Simulation summary

Task: estimate the r2SCAN+rVV10 with HSE06 band edges result for Ni(001) in contact with orthorhombic perovskite-type CaSnO3(001).
Answer: ΦBn 0.85 eV

Q: What does HSE06 hybrid DFT give for Se in place of Si at the interface of ScSi(010) on Si(001) (1.69×10¹⁴ per cm²) (remark: a lone dopant may differ; an idealized interface; the same calculation in r2SCAN failed its lab check)?
A: The energy difference ΔE for Si-site substitution in bulk-like Si, measured from the main interface site is 3.47 eV, the energy change on moving the impurity from the main interface site to a substitutional site in the third atomic layer of Si is 3.00 eV, the energy of the substitutional solute in the first atomic layer on the Si side, relative to the primary interface site is 0.00 eV and the energy change on moving the impurity from the main interface site to the Si site in the bulk of ScSi is 1.26 eV.

Q: What does r2SCAN+rVV10 give for a LaCd(100)/tetragonal ZrO2(001) stack (remark: this method failed a lab check: work of separation)?
A: The work of separation is 1.66 J m⁻².

Q: What does r2SCAN+rVV10 give for I-42m Zr3GeO8(001) on Pnma NiSi(001) (remark: an idealized interface; this method failed its lab check)?
A: The relaxed-ion inverse interface capacitance is -2.0 m²/F and the extra SiO₂-equivalent thickness with electronic and lattice screening is -0.7 Å.

Q: What does r2SCAN+rVV10 with HSE06 band edges give for monolayer WTe2 stacked on monolayer WSi2N4?
A: The conduction band offset ΔEc (positive if lower in the bottom layer) is -0.567 eV.

Q: What does r2SCAN meta-GGA give for Cl in an interstitial site at the interface between TiSi(010) and the Si(110) substrate (impurity sheet density 1.59×10¹⁴ cm⁻²) (remark: another sort of site lies lower; the contact is strongly strained; a lone dopant may differ; an idealized interface; this method failed its lab check)?
A: The E(impurity at interface) − E(impurity in bulk Si) is -2.05 eV, the bulk-to-interface segregation energy ΔE_seg (TiSi bulk reference) is -4.15 eV and the energy to move the dopant from the silicon interior to the TiSi interior is 2.10 eV.

Task: estimate the r2SCAN+rVV10 result for Fm-3m CeO2(111) on P4/nmm BaHI(001).
Answer: work of separation 0.31 J m⁻², shortest interatomic distance across the interface 2.58 Å and interfacial dipole energy -0.54 eV

Task: estimate the r2SCAN+rVV10 result for a rhombohedral GeTe(11-20)/Cu2HgGeS4(110) stack.
Answer: work of separation 0.68 J m⁻², shortest interatomic distance across the interface 2.38 Å and interfacial dipole energy -0.98 eV